LiSbSr [P4/nmm, tetragonal] | HSE12 | shear modulus (Hill average): 26.09 GPa | Young's modulus (Hill average): 63.00 GPa | elastic constant C11: 77.94 GPa | elastic constant C12: 13.73 GPa | elastic constant C13: 23.82 GPa | elastic constant C33: 48.41 GPa
ScSiY [I4/mmm, tetragonal] | SevenNet-l3i5 (machine-learned potential) | shear modulus (Hill average): 31.17 GPa | Young's modulus (Hill average): 82.39 GPa | elastic constant C11: 99.33 GPa | elastic constant C12: 68.51 GPa | elastic constant C13: 51.97 GPa | elastic constant C33: 154.1 GPa